Computed values

Calculations on Ga on Al's site next to interstitial H in wurtzite AlN in P63mc (charge 0, spin 1/2, about Cs symmetry, nucleus: Al with 4 N at 1.88 to 1.90 Å, 3.97 Å from the atom with the most spin) with PBEsol on HSE06 geometries (remark: this charge is never the stable one; the isotropic part lacks core polarization) yield an a_iso(²⁷Al) of 28.8 MHz and a ²⁷Al dipolar hyperfine coupling b (A_∥ = a_iso + 2b) of 2.83 MHz.

With DD-PBE0 on HSE06 geometries, we obtain for Cr on the Al site in alpha-Al2O3 in R-3c (charge -2, spin 5/2, about C3 symmetry, nucleus: Al with 6 O at 1.80 to 2.10 Å, 2.87 Å from the atom with the most spin, mean of 3 alike) (remark: the isotropic part lacks core polarization) an a_iso(²⁷Al) of 0.21 MHz and a ²⁷Al dipolar hyperfine coupling b (A_∥ = a_iso + 2b) of 0.78 MHz.